DFT results

crystal, symmetry, method, formation energy [eV per atom]
Cs2NaBAs2, C2/m, r2SCAN+rVV10, -0.51
cubic TiMo2Cr, "F-43m, No. 216", r2SCAN, 0.02
Cs2LiNp3S8, P1, r2SCAN+rVV10, -1.66
tetragonal CeCrZrO6, "P4_2nm, No. 102", r2SCAN+U, -3.03
triclinic RuMo2Te4, "P1, No. 1", r2SCAN+rVV10, -0.32
MnCo2Ru, P4/mmm, r2SCAN, 0.03
orthorhombic La3Pd4Ge4, "Immm, No. 71", r2SCAN, -0.97
monoclinic C8H12N2O8Zn, "P2_1/c, No. 14", r2SCAN+rVV10, -0.63
Nd2NCl2F, Ibam, r2SCAN, -2.82
LiNpNSe, R-3m, r2SCAN, -1.61
monoclinic AgBiGe2O6, "C2/c, No. 15", r2SCAN, -1.41
monoclinic C12H12CdO6, "C2/c, No. 15", r2SCAN+rVV10, -0.48
orthorhombic Li6CdTl5, "Immm, No. 71", r2SCAN, -0.25
orthorhombic Sc6Ag5Ga, "Cmmm, No. 65", r2SCAN, -0.34
tetragonal ZnIn12Bi3, "P4/mmm, No. 123", r2SCAN, 0.06
TiFe4Pt, F-43m, r2SCAN, -0.25
MgZr6Zn, P4/mmm, r2SCAN, -0.03
Ca2TiReO6, P21/m, r2SCAN+U, -2.93
tetragonal CoFeCl4, "P-42c, No. 112", r2SCAN+U+rVV10, -1.05
monoclinic (H3O)UVO6, "P2_1/c, No. 14", r2SCAN+rVV10, -2.20
orthorhombic SrCo2Al3, "Cmcm, No. 63", r2SCAN, -0.32
orthorhombic SrCu2Zn5, "Immm, No. 71", r2SCAN, -0.14
orthorhombic Mg5Pd6Sb, "Cmmm, No. 65", r2SCAN, -0.68
La4Zn2O, I4/mmm, r2SCAN, -1.04
orthorhombic TiTa2V2B6, "Cmmm, No. 65", r2SCAN, -0.93
V10Si6B, P-31m, r2SCAN, -0.67
monoclinic C12H11ClN2O3, "P2_1, No. 4", r2SCAN+rVV10, -0.20
tetragonal K2PI5, "I4mm, No. 107", r2SCAN+rVV10, -0.81
tetragonal AcRuGeN, "P4/nmm, No. 129", r2SCAN, -0.87
Mg3Ga3Sn, Cmmm, r2SCAN, -0.06
orthorhombic Ru3Ga2Al, "Cmmm, No. 65", r2SCAN, -0.46
tetragonal Ca2Pt3CuGa4, "P-4m2, No. 115", r2SCAN, -0.81